Compound & Symmetry & System & Method & Remark & Result \\
\hline
zirconium disilicide & Cmcm, no. 63 & 0.2 at.% excess Zr & RPBE + dilute-defect thermodynamics & the same calculation in r2SCAN missed its lab check on diffusion in compounds & Q$_{eff}$ (Si vacancy, ∥ c, 300 °C), formation plus migration 0.34 eV; effective activation energy for diffusion along c via the Zr antisite-vacancy pair at 300 °C (formation + migration) 1.77 eV; E$_a$,eff for Si_i-mediated diffusion along [001] at 300 °C (formation + migration) 4.74 eV \\
TiSi2 & Cmcm & 0.2 at.% excess Si & RPBE + dilute-defect thermodynamics & the same calculation in r2SCAN missed its lab check on diffusion in compounds & apparent activation energy for a-axis diffusion by the Si vacancy mechanism at 300 °C, vacancy formation plus migration 2.01 eV; apparent activation energy of a-axis diffusion by the Si interstitial mechanism at 300 °C, including defect formation and migration 4.36 eV \\